Formula	Symmetry	System	Method	Result	measured
HoTaO4	C2/c	-	r²SCAN	density 9.40 g/cm³; energy above competing phases -66 meV/atom	-
orthorhombic Fe$_5$Co$_6$Ge	Immm	-	r²SCAN	density 8.46 g/cm³; energy above competing phases 5 meV/atom; cohesive energy 4.84 eV/atom; states at Fermi level 0.26 per eV per atom	-
triclinic TiV$_2$O$_4$	P$\bar{1}$	-	r2SCAN+U+rVV10	density 4.80 g/cm³; energy above competing phases 52 meV/atom	-
orthorhombic La$_5$Bi$_2$Sb$_2$	Cmce	-	r2SCAN+rVV10	density 7.40 g/cm³; energy above competing phases 41 meV/atom; cohesive energy 4.78 eV/atom; states at Fermi level 0.88 per eV per atom	-
orthorhombic GeS	Pnma	-	r2SCAN+rVV10	density 4.13 g/cm³; energy above competing phases 18 meV/atom; cohesive energy 3.84 eV/atom	density = 4.24 g/cm³ (single crystal, 298 K), cohesive energy = 715 kJ/mol (heats of formation)
PtZr8Ge7O32	C2	-	r²SCAN	density 6.36 g/cm³; energy above competing phases 38 meV/atom; cohesive energy 6.21 eV/atom	-
tetragonal Nb$_3$Al$_2$	P4/mbm	-	r²SCAN	density 6.46 g/cm³; energy above competing phases 36 meV/atom; cohesive energy 5.63 eV/atom; states at Fermi level 0.37 per eV per atom	-
tetragonal MnIr$_3$	I4/mmm	-	r²SCAN	density 18.80 g/cm³; energy above competing phases 16 meV/atom; cohesive energy 6.37 eV/atom; states at Fermi level 0.88 per eV per atom	-
α-Sb$_2$Te$_3$	-	-	r2SCAN+D4	density 6.28 g/cm³; energy above competing phases -36 meV/atom	density = 6.29 g/cm³ (solid at its melting point)
1T'-TaTe2	C2/m	-	vdW-DF3-opt2	density 9.22 g/cm³; energy above competing phases -41 meV/atom; states at Fermi level 0.36 per eV per atom	density = 9.4 g/cm³
La2SnTe	C2/c	-	r2SCAN+rVV10	density 6.24 g/cm³; energy above competing phases 11 meV/atom; cohesive energy 5.04 eV/atom; states at Fermi level 0.17 per eV per atom	-
CaAl2Si2-type BaMg$_2$As$_2$	-	-	r²SCAN	density 4.14 g/cm³; energy above competing phases -122 meV/atom; cohesive energy 3.39 eV/atom	-
Cs24Pr7AlO24	Cm	-	r2SCAN0	density 4.94 g/cm³; energy above competing phases 70 meV/atom	-
triclinic Cu$_7$Zn$_4$Ge	P$\bar{1}$	-	r²SCAN	density 8.67 g/cm³; energy above competing phases 39 meV/atom; cohesive energy 3.13 eV/atom; states at Fermi level 0.24 per eV per atom	-
hexagonal Ti$_2$CdN	P6$_3$/mmc	spin-paired calculation	r²SCAN	density 6.47 g/cm³; cohesive energy 4.91 eV/atom; states at Fermi level 0.48 per eV per atom	-
orthorhombic NbWB$_2$	Amm2	-	r²SCAN	density 11.44 g/cm³; energy above competing phases -11 meV/atom; cohesive energy 7.33 eV/atom; states at Fermi level 0.36 per eV per atom	-
eta-Zr$_3$Zn$_3$O	-	-	r²SCAN	density 7.32 g/cm³; energy above competing phases 14 meV/atom; cohesive energy 4.55 eV/atom; states at Fermi level 0.60 per eV per atom	-
Ca23SnGe4O32	Amm2	-	HSE06	density 3.65 g/cm³; energy above competing phases 104 meV/atom	-
alpha-WB	-	-	r²SCAN	density 15.63 g/cm³; cohesive energy 7.46 eV/atom; states at Fermi level 0.28 per eV per atom	density = 16 g/cm³ (tetragonal, X-ray density), cohesive energy = 7.73 eV per atom (tetragonal, atomization energy from thermochemical data at 298 K)
tetragonal ordered ZnSe$_{0.5}$S$_{0.5}$	P$\bar{4}$m2	-	r2SCAN+rVV10	density 4.81 g/cm³; energy above competing phases 10 meV/atom; cohesive energy 3.16 eV/atom	-
rhombohedral CaNi$_4$O$_8$	R$\bar{3}$m	-	r²SCAN	density 4.34 g/cm³; energy above competing phases -22 meV/atom; cohesive energy 4.73 eV/atom	-
rhombohedral Sc$_2$SbS	R$\bar{3}$m	-	PBEsol	density 4.95 g/cm³; energy above competing phases 52 meV/atom; states at Fermi level 0.48 per eV per atom	-
cubic ordered Ga$_{0.875}$Al$_{0.125}$As	F$\bar{4}$3m	-	r2SCAN+rVV10	density 5.13 g/cm³; energy above competing phases 2 meV/atom; cohesive energy 3.55 eV/atom	-
monoclinic La$_2$ZnTiO$_6$	P2$_1$/c	-	r²SCAN	density 6.54 g/cm³; energy above competing phases -2 meV/atom; cohesive energy 6.38 eV/atom	-